First-principles data

Q: What does DFT (PBE) give for a neutral C vacancy (VC) (site 6 of 6) in TaSiC2 (space group P3m1) (simulation box of 36 atoms)?
A: The near-Fermi-level density of states (DOS, window half-width ≈ 0.4 eV) is 0.342 states/eV per atom.